DFT results

TaN (P6̄m2, hexagonal), (101̄0) cleavage through a layer of substitutional Ru on Ta sites, WC prototype, Ru coverage 2.95 nm⁻², i.e. 1 Ru per 4 primitive in-plane cells, charge-neutral supercell, cut through an interplanar gap of 1.70 Å, one face N-terminated and the other Ta-terminated | r2SCAN meta-GGA (remark: not checked against measurements; r2SCAN probably overstates the clean faces' magnetism) | change in the rigid work of separation per Ru atom (from the pure crystal's): -2.86 eV | peak traction (in rigid separation): 51.1 GPa | relative change in the peak traction (from the pure crystal's): -18.7 %